First-principles data

Formula	System	Theory	Remark	Result
Al2O3(0001) (α phase, clean surface)	F atom (bonded to Al of the surface; 2.3 Å above the adsorbate-free surface's top heavy atom) of reacted WF6 (split into F4W (on Al and O) and 2 × F (on Al)), areal coverage of 0.73 per square nanometer	PBEsol ΔSCF on r2SCAN+rVV10 geometries	its lab check passed, but had no case like this; other products may be lower	F 1s core-level binding energy (CLBE, from the surface's pre-adsorption vacuum level, aligned to one measured peak) 689.40 eV
Ru(0001), with a quarter layer of O in hcp hollows (2×2)	F atom (bonded to Ru of the surface; one of 2 alike) of reacted SF6 (split into F3S (with no bond to the surface) and 3 × F (on Ru)), coverage 0.99 per nm²	r2SCAN ΔSCF on r2SCAN+rVV10 geometries	its lab check passed, but had no case like this; other products may be lower	binding energy E_b of the fluorine 1s level with respect to the Fermi energy after calibration to one experimental line 683.00 eV
monoclinic HfO2(001) after fluorination, with 7.6 F atoms/nm² in bridge sites	surface F atom (bonded to 2 Hf; 0.6 Å below the surface's top heavy atom; one of 4 alike)	PBEsol ΔSCF on r2SCAN+rVV10 geometries	its lab check passed, but had no case like this; one of several forms of this termination; the surface is metastable, as it has a lower form	E_B(F 1s) (E_vac = 0, calibrated to one experimental line) 691.35 eV